formula & space group & case & theory & result \\
\hline
TbFeSi & P4/nmm & (001) facet, spin polarisation off & DFT-PBEsol & work function Φ 2.75 eV \\
Ca2FeO3I & P4/nmm & - & r²SCAN+rVV10 & average volume per atom 16.7 A^3/atom \\
Zn15Sn8GeSi8As32 & P-4 & - & r²SCANh & theoretical density 5.11 g/cm^3; energy above the lowest-energy combination of other phases 39 meV atom⁻¹ \\
Sc3W2Si4 & P41212 & - & DFT (r2SCAN) & average energy of a set of vacancies 2.05 eV \\
Mg3Pd13Si2 & P4/mmm & interstitial H (H_i) & DFT-PBEsol & binding energy Eb of one inserted H atom 0.75 eV; lattice volume expansion due to a single hydrogen interstitial 2.5 Å^3; difference in total cell magnetic moment (with minus without one interstitial H atom) 0.00 Bohr magnetons \\
Bi9Sn8Te9 & C2/m & (100) facet & r²SCAN+rVV10 & surface energy γ 0.30 J/m2 \\
SmFe2Si2 & I4/mmm & (104) facet & DFT (r2SCAN) & surface energy γ 1.68 J/m2 \\
Zr5Al3C & P63/mcm & (10-11) surface & DFT (r2SCAN) & surface energy γ 1.96 J/m2 \\